Relaxed structures from a DFT study of an As vacancy near the interface of Al2O3 on cation-terminated In0.5Ga0.5As(001)

They can include metastable forms and reference structures, such as a clean host or a free molecule. Learned potentials proposed many of the starting structures, and made any amorphous part.

A periodic cell (Al58As47Ga28H2In28O98, charge -3), relaxed in HSE06:
261
Lattice="11.849 0 0 0 11.7451 0 0.4268 0.5867 31.418" pbc="T T T"
In 0.485 0.129 0.13
Ga 9.056 3.165 0.096
In 6.485 5.681 0.067
O 7.86 10.62 0.133
Ga 2.655 3.365 0.263
In 11.389 6.646 0.301
In 6.128 0.082 0.485
Ga 2.912 9.203 0.88
Ga 8.95 9.301 0.869
As 4.363 4.783 1.539
As 7.623 1.851 1.674
As 10.233 4.734 1.67
As 1.664 1.738 1.846
As 1.518 7.521 1.85
As 7.508 7.507 1.776
As 10.535 10.803 1.898
As 4.417 10.668 2.04
In 5.896 3.312 3.122
In 11.872 3.262 3.186
Ga 3.071 6.125 3.234
Ga 9.016 0.407 3.255
Ga 8.863 6.11 3.282
In 5.986 8.998 3.344
Ga 2.993 0.414 3.426
In 0.073 9.171 3.379
As 7.626 10.586 4.644
As 1.674 4.67 4.676
As 7.467 4.684 4.715
As 10.297 7.598 4.689
As 4.443 1.85 4.764
As 10.292 1.869 4.755
As 4.311 7.632 4.762
As 1.651 10.657 4.824
In 6.026 0.288 6.181
Ga 8.878 3.274 6.211
In 11.928 6.159 6.188
Ga 8.954 9.105 6.16
Ga 2.992 9.164 6.241
In 11.89 0.41 6.299
Ga 3.014 3.255 6.263
In 5.913 6.157 6.261
As 10.278 4.705 7.614
As 1.635 7.693 7.625
As 7.567 7.666 7.619
As 10.302 10.564 7.641
As 7.563 1.768 7.684
As 4.402 10.612 7.664
As 1.601 1.901 7.792
As 4.304 4.739 7.756
Ga 3.006 0.329 9.148
Ga 8.95 0.267 9.138
Ga 9.008 6.238 9.104
In 6.011 9.134 9.131
In 5.945 3.237 9.173
Ga 2.867 6.231 9.24
In 11.807 9.018 9.166
In 11.86 3.48 9.363
As 7.669 4.666 10.538
As 4.497 7.589 10.547
As 1.673 10.486 10.534
As 10.345 1.688 10.572
As 7.626 10.527 10.598
As 4.339 1.793 10.658
As 10.499 7.36 10.696
In 1.347 5.175 11.158
Ga 9.037 8.913 11.941
In 6.03 0.293 12.034
In 6.084 6.1 12.038
Ga 3.016 8.937 11.982
In 11.962 11.956 12.037
Ga 9.083 3.235 12.061
Ga 2.928 3.301 12.17
As 1.627 7.286 13.242
As 10.611 4.753 13.301
As 4.425 10.422 13.357
As 10.355 10.389 13.441
As 7.689 1.742 13.489
As 4.573 4.569 13.544
As 1.697 1.659 13.554
As 7.697 7.517 13.562
Ga 3.144 6.103 14.808
In 11.887 8.762 14.824
Ga 3.08 11.842 14.799
In 11.86 3.142 14.937
Ga 9.132 5.914 14.913
In 6.018 9.043 14.877
Ga 9.047 11.931 14.857
In 6.079 3.098 15.048
As 1.577 10.502 16.187
As 4.538 1.373 16.336
As 1.876 4.526 16.278
As 7.503 10.671 16.295
As 4.494 7.511 16.396
As 10.405 1.515 16.466
As 7.745 4.479 16.527
As 10.419 7.342 16.579
Ga 2.855 8.944 17.495
Ga 8.808 9.019 17.48
Ga 3.111 2.828 17.601
In 6.453 6.374 17.736
In 0.568 5.982 17.938
In 0.473 0.415 17.96
Ga 8.916 2.742 17.973
O 1.523 7.806 18.213
In 6.105 12.067 18.242
O 7.421 8.081 18.384
O 1.63 2.103 18.575
O 7.851 1.443 18.924
O 4.352 3.296 18.95
H 9.706 3.558 19.042
O 2.765 9.904 19.125
O 8.758 10.097 19.129
O 3.448 6.007 19.533
O 4.347 0.651 19.628
O 5.714 10.185 19.648
O 0.719 4.686 19.694
Al 1.212 8.645 19.7
Al 7.218 9.251 19.705
Al 4.634 4.807 19.773
O 6.128 5.791 19.782
O 11.444 9.335 19.854
O 11.656 11.766 19.906
Al 1.179 3.004 20.02
Al 4.008 10.724 20.105
Al 10.188 10.653 20.097
Al 4.399 2.224 20.553
O 11.99 7.147 20.612
Al 8.049 1.481 20.726
O 11.53 2.523 20.832
O 6.311 2.203 20.894
Al 3.19 6.804 21.005
O 2.385 8.317 21.005
O 9.617 0.521 21.096
O 2.618 2.965 21.065
Al 0.532 5.585 21.182
O 7.237 8.205 21.184
Al 6.254 6.695 21.329
O 4.8 4.02 21.378
Al 11.014 8.432 21.413
O 8.61 3.112 21.483
O 9.603 9.648 21.49
Al 11.48 0.832 21.55
O 3.228 10.655 21.817
Al 10.344 3.314 21.919
Al 6.75 3.691 21.884
O 7.394 11.941 21.916
O 2.185 5.659 21.977
O 4.629 6.935 22.007
O 4.34 1.252 22.187
O 11.004 4.968 22.15
O 6.998 5.439 22.343
O 1.275 0.951 22.382
Al 3.119 4.09 22.421
O 9.904 7.438 22.473
Al 8.489 8.593 22.503
O 0.391 9.13 22.542
Al 2.215 9.284 22.474
Al 6.03 1.111 22.581
Al 9.042 11.478 22.766
Al 2.91 12.154 22.808
O 10.923 11.493 23.015
O 11.036 2.433 23.295
O 6.582 2.708 23.338
Al 10.337 6.046 23.441
O 1.648 3.769 23.608
O 4.19 4.783 23.694
O 2.924 8.13 23.652
O 8.555 9.985 23.69
Al 1.039 2.098 23.768
Al 3.835 6.584 23.79
O 7.613 7.702 23.841
Al 11.869 10.296 23.833
O 8.902 1.151 23.934
Al 7.367 5.986 24.011
O 1.84 10.364 24.1
O 9.021 5.197 24.23
O 6.218 0.478 24.366
O 2.823 1.321 24.355
O 11.777 6.382 24.43
Al 7.4 1.775 24.556
Al 1.211 5.124 24.716
O 5.263 6.828 24.779
Al 10.334 1.72 24.904
Al 2.426 9 25.106
Al 8.183 8.964 25.105
O 12.112 1.467 25.223
Al 5.068 4.747 25.248
O 6.84 4.834 25.233
O 2.646 5.96 25.249
O 11.053 9.599 25.233
O 6.361 9.576 25.41
O 9.49 7.609 25.564
Al 8.565 4.17 25.725
Al 11.417 7.801 25.7
O 10.259 3.391 25.822
Al 3.721 1.526 25.874
Al 5.404 8.189 25.911
Al 6.11 11.271 25.859
O 7.873 2.539 26.009
O 4.639 3.102 25.966
O 1.26 8.339 26.215
O 3.739 8.793 26.239
O 9.772 0.538 26.297
O 1.046 4.337 26.306
O 4.612 11.876 26.534
O 8.607 9.74 26.687
Al 10.304 10.543 26.691
Al 0.768 1.081 26.828
O 4.535 5.418 26.92
Al 2.628 5.145 27.011
O 2.417 1.532 27.113
Al 11.448 3.693 27.108
O 11.151 6.607 27.058
Al 9.387 6.7 27.066
O 6.574 7.515 27.102
O 12.125 11.21 27.065
O 6.977 12.09 27.22
O 8.711 5.104 27.255
Al 8.477 1.345 27.381
Al 2.616 8.13 27.61
Al 4.852 3.719 27.734
O 11.575 2.088 27.873
O 1.927 6.489 27.981
Al 7.636 8.893 28.034
O 3.103 3.853 28.199
Al 5.593 6.387 28.153
O 10.839 9.495 28.204
O 4.168 7.603 28.432
O 6.062 9.744 28.446
Al 5.436 12.171 28.359
O 4.916 2.148 28.467
O 8.663 2.74 28.502
O 6.239 4.681 28.49
Al 12.118 6.243 28.461
O 8.87 7.52 28.471
Al 0.396 10.433 28.61
Al 7.973 4.295 28.733
O 11.762 4.529 28.69
O 1.988 9.562 28.691
Al 3.086 2.001 28.757
O 9.269 12.148 28.864
O 3.728 11.943 29.132
Al 10.679 1.373 29.265
Al 5.204 8.609 29.444
Al 9.997 8.528 29.459
O 8.461 9.585 29.484
O 11.452 7.236 29.685
O 11.814 11.763 29.74
O 6.184 7.16 29.769
Al 3.046 10.522 29.772
Al 8.088 11.233 29.795
O 6.522 12.078 29.841
O 1.71 2.155 29.902
Al 0.638 3.563 30.035
O 8.297 4.806 30.445
O 10.885 2.7 30.546
O 4.19 9.425 30.593
H 4.096 3.282 30.685
O 1.487 4.687 31.054
O 10.421 8.835 31.182
O 2.163 10.825 31.252

A periodic cell (Al58As47Ga28H2In28O98, charge -1), relaxed in HSE06:
261
Lattice="11.849 0 0 0 11.7451 0 0.4268 0.5867 31.418" pbc="T T T"
In 0.498 0.123 0.108
Ga 9.07 3.155 0.095
In 6.491 5.664 0.052
O 7.863 10.605 0.139
Ga 2.662 3.346 0.258
In 11.395 6.644 0.301
In 6.137 0.074 0.483
Ga 2.922 9.194 0.872
Ga 8.961 9.293 0.869
As 4.383 4.763 1.554
As 7.633 1.842 1.683
As 10.238 4.733 1.679
As 1.675 1.722 1.848
As 7.519 7.491 1.775
As 1.527 7.518 1.86
As 10.549 10.798 1.899
As 4.423 10.664 2.043
In 5.925 3.306 3.137
Ga 9.028 0.401 3.247
In 0.045 3.267 3.163
Ga 3.085 6.115 3.222
Ga 8.864 6.099 3.288
In 5.997 8.989 3.321
Ga 3.005 0.413 3.428
In 0.088 9.175 3.379
As 7.628 10.582 4.64
As 10.311 1.88 4.742
As 1.685 4.669 4.683
As 10.307 7.594 4.693
As 4.442 1.863 4.782
As 7.488 4.678 4.766
As 4.328 7.625 4.755
As 1.666 10.659 4.843
Ga 8.957 9.1 6.134
In 6.034 0.294 6.156
Ga 8.935 3.27 6.231
In 0.093 6.163 6.176
Ga 3.017 9.146 6.223
In 11.903 0.442 6.275
Ga 3.025 3.279 6.278
In 5.889 6.148 6.274
As 7.582 7.649 7.611
As 1.662 7.678 7.629
As 10.293 10.6 7.601
As 7.573 1.771 7.675
As 10.383 4.666 7.678
As 4.427 10.597 7.651
As 1.615 1.913 7.824
As 4.247 4.783 7.826
Ga 9.011 6.193 9.044
Ga 2.991 0.28 9.098
Ga 8.951 0.274 9.115
In 5.989 3.305 9.11
In 6.024 9.116 9.113
In 11.861 9.108 9.054
Ga 2.783 6.261 9.392
In 11.948 3.435 9.507
As 4.464 1.699 10.544
As 7.681 4.691 10.547
As 1.67 10.506 10.548
As 10.316 1.687 10.591
As 10.473 7.481 10.558
As 4.487 7.632 10.576
As 7.681 10.478 10.581
In 0.67 5.758 11.212
In 6.117 0.239 12.039
In 6.101 6.155 12.008
Ga 9.055 8.934 12.02
Ga 3.026 8.99 12.001
In 11.919 11.944 12.021
Ga 9.071 3.249 12.063
Ga 3.293 2.887 12.291
As 10.563 4.781 13.33
As 1.614 7.404 13.32
As 4.411 10.488 13.364
As 1.602 1.727 13.544
As 7.663 1.791 13.488
As 4.471 4.654 13.469
As 10.348 10.428 13.495
As 7.689 7.543 13.578
Ga 3.082 11.935 14.797
Ga 3.026 6.099 14.879
In 11.855 8.823 14.923
In 6.013 9.101 14.87
Ga 9.015 11.994 14.876
In 6.008 3.146 15.01
In 11.869 3.293 15.03
Ga 9.121 5.983 14.965
As 1.58 10.59 16.177
As 4.507 1.449 16.339
As 4.514 7.516 16.34
As 7.478 10.724 16.297
As 10.39 1.589 16.448
As 7.691 4.518 16.487
As 1.776 4.671 16.46
As 10.409 7.384 16.641
Ga 2.919 8.999 17.4
Ga 8.787 9.062 17.469
Ga 3.073 2.892 17.626
In 6.442 6.404 17.762
In 0.424 0.472 17.959
Ga 8.88 2.787 17.977
O 1.557 7.954 18.169
In 6.108 0.363 18.258
In 0.499 6.159 18.259
O 7.4 8.122 18.366
O 1.63 2.091 18.582
O 7.857 1.468 18.919
O 4.341 3.316 18.946
H 9.649 3.663 19.008
O 2.855 9.985 19.075
O 8.785 10.115 19.098
O 3.398 6.005 19.515
O 4.379 0.68 19.602
Al 1.391 8.955 19.585
O 0.74 4.607 19.745
Al 7.251 9.262 19.726
O 5.762 10.225 19.659
Al 4.601 4.821 19.783
O 6.092 5.812 19.77
O 11.555 9.334 19.852
O 11.659 11.761 19.894
Al 1.18 2.941 20.061
Al 10.22 10.613 20.105
Al 4.075 10.766 20.13
O 11.821 6.951 20.466
Al 4.41 2.234 20.568
Al 8.046 1.466 20.737
O 11.505 2.484 20.832
O 6.31 2.202 20.892
Al 3.131 6.799 20.992
O 2.306 8.31 20.953
O 9.606 0.471 21.097
O 2.629 2.923 21.084
Al 0.491 5.502 21.226
O 7.233 8.188 21.175
Al 6.231 6.695 21.336
Al 11.05 8.328 21.335
O 4.787 4.013 21.373
O 9.629 9.516 21.393
O 8.609 3.083 21.491
Al 11.465 0.809 21.581
O 3.222 10.621 21.788
Al 10.334 3.269 21.946
Al 6.747 3.678 21.898
O 7.386 11.934 21.923
O 2.152 5.65 21.981
O 4.589 6.921 21.974
O 4.345 1.195 22.172
O 10.996 4.899 22.22
O 6.972 5.429 22.34
O 1.275 0.918 22.377
Al 3.102 4.075 22.43
O 9.931 7.379 22.468
Al 8.53 8.539 22.478
O 0.376 9.032 22.529
Al 2.191 9.248 22.462
Al 6.025 1.089 22.607
Al 9.025 11.486 22.79
Al 2.905 12.112 22.808
O 10.91 11.425 22.987
O 11.038 2.345 23.281
O 6.572 2.689 23.347
Al 10.322 6.016 23.478
O 1.64 3.74 23.607
O 2.917 8.1 23.625
O 8.586 9.952 23.644
O 4.187 4.761 23.688
Al 1.051 2.058 23.778
Al 3.834 6.561 23.788
O 7.628 7.683 23.822
Al 11.84 10.217 23.803
O 8.895 1.141 23.953
Al 7.332 5.976 24.022
O 1.822 10.324 24.057
O 8.991 5.172 24.239
O 6.219 0.46 24.378
O 2.825 1.283 24.352
O 11.778 6.352 24.446
Al 7.389 1.766 24.579
Al 1.212 5.1 24.724
O 5.285 6.814 24.745
Al 10.336 1.702 24.926
Al 8.199 8.945 25.082
Al 2.426 8.972 25.085
O 12.115 1.456 25.236
Al 5.057 4.704 25.247
O 6.824 4.804 25.237
O 2.653 5.939 25.243
O 11.051 9.567 25.233
O 6.377 9.558 25.393
O 9.495 7.577 25.552
Al 8.557 4.155 25.729
Al 11.422 7.773 25.702
O 10.262 3.377 25.816
Al 3.719 1.492 25.879
Al 5.415 8.17 25.892
Al 6.115 11.243 25.869
O 7.871 2.524 26.032
O 4.632 3.069 25.967
O 1.266 8.32 26.205
O 3.746 8.767 26.212
O 9.775 0.52 26.304
O 1.054 4.317 26.312
O 4.614 11.846 26.54
O 8.615 9.718 26.672
Al 10.311 10.521 26.691
Al 0.767 1.063 26.841
O 4.538 5.394 26.912
Al 2.631 5.126 27.017
O 2.418 1.508 27.119
Al 11.449 3.679 27.11
O 11.151 6.591 27.066
Al 9.387 6.681 27.063
O 6.576 7.497 27.092
O 12.123 11.191 27.066
O 6.98 12.07 27.227
O 8.712 5.084 27.259
Al 8.48 1.323 27.392
Al 2.62 8.114 27.596
Al 4.857 3.697 27.736
O 11.578 2.078 27.882
O 1.931 6.475 27.98
Al 7.641 8.876 28.023
Al 5.597 6.368 28.142
O 3.109 3.833 28.206
O 10.84 9.478 28.209
O 4.173 7.591 28.419
O 6.067 9.731 28.439
Al 5.437 12.147 28.363
O 4.922 2.127 28.472
O 8.698 2.72 28.518
O 6.246 4.66 28.49
Al 12.123 6.231 28.464
O 8.871 7.503 28.467
Al 0.394 10.42 28.614
Al 7.982 4.273 28.734
O 11.769 4.516 28.694
O 1.988 9.546 28.687
Al 3.093 1.98 28.758
O 9.265 12.124 28.87
O 3.731 11.926 29.138
Al 10.661 1.372 29.265
Al 5.206 8.594 29.434
Al 9.996 8.51 29.459
O 8.457 9.56 29.487
O 11.453 7.218 29.693
O 11.81 11.759 29.739
O 6.182 7.141 29.765
Al 3.047 10.5 29.766
Al 8.085 11.208 29.797
O 1.725 2.146 29.916
O 6.523 12.059 29.85
Al 0.647 3.553 30.035
O 8.302 4.788 30.452
O 10.892 2.691 30.56
O 4.195 9.407 30.592
H 4.124 3.282 30.695
O 1.492 4.67 31.071
O 10.427 8.825 31.185
O 2.166 10.808 31.25

A periodic cell (Al58As47Ga28H2In28O98, net moment 1 μB), relaxed in HSE06:
261
Lattice="11.849 0 0 0 11.7451 0 0.4268 0.5867 31.418" pbc="T T T"
In 6.505 5.658 0.038
In 0.502 0.125 0.083
Ga 9.086 3.155 0.086
O 7.871 10.606 0.133
Ga 2.669 3.335 0.247
In 11.414 6.653 0.291
In 6.148 0.08 0.472
Ga 2.929 9.195 0.859
Ga 8.971 9.297 0.857
As 4.397 4.76 1.55
As 7.65 1.842 1.679
As 10.263 4.735 1.663
As 1.686 1.707 1.841
As 7.531 7.489 1.765
As 1.535 7.53 1.865
As 10.557 10.806 1.89
As 4.436 10.662 2.028
In 0.062 3.263 3.139
In 5.945 3.307 3.124
Ga 9.041 0.406 3.242
Ga 3.103 6.122 3.204
Ga 8.896 6.104 3.259
In 6.013 8.996 3.302
Ga 3.02 0.398 3.414
In 0.098 9.195 3.374
As 7.642 10.584 4.636
As 10.335 1.884 4.739
As 1.699 4.671 4.66
As 7.543 4.67 4.739
As 4.339 7.637 4.745
As 10.313 7.613 4.684
As 4.464 1.846 4.759
As 1.676 10.668 4.861
In 6.051 0.29 6.149
In 0.098 6.164 6.132
Ga 8.974 9.12 6.135
Ga 3.042 3.262 6.219
Ga 8.968 3.268 6.232
In 5.965 6.176 6.194
Ga 3.036 9.148 6.227
In 11.918 0.463 6.29
As 1.656 7.659 7.622
As 7.582 7.675 7.611
As 10.326 10.599 7.617
As 7.605 1.762 7.665
As 4.369 4.728 7.698
As 10.393 4.712 7.678
As 4.424 10.616 7.656
As 1.638 1.963 7.83
Ga 8.993 6.215 9.039
Ga 2.998 0.311 9.101
Ga 8.996 0.302 9.115
In 6.03 3.281 9.104
In 6 9.117 9.113
In 11.886 9.101 9.075
Ga 2.937 6.175 9.154
In 0.18 3.58 9.479
As 4.46 1.729 10.547
As 7.674 4.708 10.547
As 1.665 10.537 10.546
As 10.385 1.771 10.562
As 10.407 7.541 10.568
As 4.434 7.585 10.555
As 7.663 10.519 10.565
In 0.272 5.737 11.599
In 6.086 0.244 12.039
In 11.911 0.231 12.022
Ga 9.018 3.211 12.034
In 6.08 6.154 12.013
Ga 2.998 8.99 11.966
Ga 9.006 8.993 12.022
Ga 3.295 2.919 12.295
As 1.604 7.425 13.334
As 4.388 10.474 13.349
As 1.607 1.744 13.54
As 7.636 1.784 13.492
As 4.466 4.668 13.487
As 10.437 4.675 13.455
As 10.333 10.459 13.486
As 7.66 7.57 13.566
Ga 3.08 11.94 14.792
Ga 3.016 6.101 14.896
In 11.833 8.859 14.929
In 5.995 9.12 14.88
Ga 9.003 12.004 14.886
In 6 3.156 15.025
Ga 9.064 6.047 15.011
In 11.897 3.254 15.095
As 1.574 10.607 16.176
As 4.504 1.448 16.338
As 4.499 7.53 16.341
As 7.463 10.738 16.301
As 10.378 1.577 16.473
As 7.675 4.535 16.5
As 1.771 4.687 16.483
As 10.407 7.41 16.646
Ga 2.909 9.013 17.403
Ga 8.775 9.081 17.476
Ga 3.074 2.889 17.634
In 6.423 6.421 17.776
In 0.422 0.467 17.982
Ga 8.878 2.796 17.996
O 1.543 7.972 18.163
In 6.103 0.37 18.278
In 0.501 6.172 18.297
O 7.388 8.137 18.365
O 1.624 2.095 18.578
O 7.856 1.477 18.922
O 4.343 3.32 18.942
H 9.647 3.691 19.01
O 2.848 9.999 19.071
O 8.778 10.128 19.099
O 3.389 6.008 19.51
O 4.371 0.687 19.596
Al 1.386 8.97 19.586
Al 7.247 9.272 19.736
O 5.759 10.239 19.657
O 0.741 4.605 19.752
Al 4.593 4.824 19.787
O 6.082 5.818 19.769
O 11.545 9.332 19.844
O 11.661 11.759 19.909
Al 1.177 2.939 20.067
Al 10.215 10.619 20.114
Al 4.07 10.774 20.134
O 11.815 6.943 20.456
Al 4.408 2.235 20.576
Al 8.042 1.467 20.745
O 11.497 2.486 20.823
O 6.306 2.202 20.892
O 2.301 8.312 20.945
Al 3.126 6.801 20.992
O 9.601 0.47 21.099
O 2.628 2.922 21.083
Al 0.488 5.499 21.235
O 7.227 8.19 21.175
Al 6.228 6.697 21.341
Al 11.044 8.326 21.331
O 4.783 4.013 21.372
O 9.622 9.511 21.388
O 8.605 3.084 21.49
Al 11.457 0.821 21.602
O 3.219 10.618 21.783
Al 10.33 3.271 21.944
Al 6.745 3.677 21.902
O 7.381 11.931 21.923
O 2.149 5.65 21.981
O 4.585 6.92 21.972
O 4.343 1.186 22.169
O 10.993 4.898 22.225
O 6.968 5.428 22.339
O 1.277 0.918 22.377
Al 3.099 4.075 22.433
O 9.93 7.377 22.462
Al 8.528 8.537 22.479
O 0.373 9.031 22.52
Al 2.189 9.245 22.459
Al 6.021 1.084 22.615
Al 9.019 11.487 22.797
Al 2.902 12.104 22.812
O 10.904 11.421 22.99
O 11.04 2.325 23.263
O 6.567 2.686 23.349
Al 10.318 6.019 23.483
O 1.638 3.74 23.605
O 2.916 8.097 23.62
O 8.586 9.95 23.644
O 4.187 4.758 23.687
Al 1.06 2.055 23.78
Al 3.834 6.559 23.793
O 7.629 7.681 23.82
Al 11.839 10.213 23.801
O 8.889 1.147 23.952
Al 7.325 5.976 24.024
O 1.823 10.323 24.049
O 8.987 5.17 24.235
O 6.217 0.458 24.38
O 2.826 1.282 24.352
O 11.781 6.352 24.442
Al 7.383 1.768 24.587
Al 1.214 5.101 24.724
O 5.292 6.811 24.74
Al 10.338 1.696 24.92
Al 8.202 8.941 25.082
Al 2.429 8.972 25.081
O 12.117 1.458 25.233
Al 5.059 4.692 25.244
O 6.825 4.798 25.236
O 2.657 5.938 25.242
O 11.054 9.563 25.23
O 6.381 9.553 25.392
O 9.498 7.571 25.546
Al 8.56 4.152 25.723
Al 11.427 7.772 25.7
O 10.265 3.374 25.803
Al 3.721 1.486 25.879
Al 5.419 8.166 25.89
Al 6.115 11.237 25.869
O 7.87 2.524 26.041
O 4.637 3.06 25.965
O 1.271 8.318 26.201
O 3.75 8.766 26.205
O 9.777 0.516 26.296
O 1.057 4.316 26.311
O 4.614 11.839 26.541
O 8.62 9.712 26.673
Al 10.314 10.518 26.689
Al 0.767 1.063 26.838
O 4.544 5.386 26.909
Al 2.636 5.122 27.017
O 2.42 1.504 27.118
Al 11.448 3.68 27.103
O 11.156 6.59 27.062
Al 9.392 6.675 27.058
O 6.584 7.491 27.089
O 12.124 11.191 27.061
O 6.981 12.067 27.223
O 8.725 5.074 27.255
Al 8.485 1.313 27.386
Al 2.624 8.112 27.59
Al 4.865 3.691 27.733
O 11.581 2.081 27.878
O 1.937 6.473 27.978
Al 7.649 8.867 28.023
Al 5.606 6.359 28.135
O 3.116 3.83 28.206
O 10.844 9.477 28.208
O 4.181 7.587 28.409
O 6.077 9.727 28.441
Al 5.44 12.144 28.359
O 4.928 2.123 28.471
O 8.74 2.709 28.523
O 6.261 4.649 28.482
Al 12.129 6.23 28.457
O 8.879 7.495 28.465
Al 0.394 10.424 28.61
Al 7.999 4.26 28.726
O 11.773 4.516 28.691
O 1.988 9.545 28.681
Al 3.099 1.976 28.753
O 9.263 12.107 28.857
O 3.735 11.924 29.138
Al 10.639 1.387 29.251
Al 5.211 8.588 29.428
Al 10.004 8.505 29.455
O 8.461 9.546 29.494
O 11.462 7.216 29.69
O 11.802 11.769 29.731
O 6.184 7.132 29.761
Al 3.05 10.496 29.757
Al 8.085 11.195 29.788
O 6.527 12.057 29.847
O 1.737 2.146 29.919
Al 0.654 3.552 30.026
O 8.311 4.779 30.447
O 10.898 2.693 30.56
O 4.196 9.401 30.585
H 4.147 3.286 30.695
O 1.499 4.663 31.073
O 10.441 8.826 31.183
O 2.168 10.805 31.243
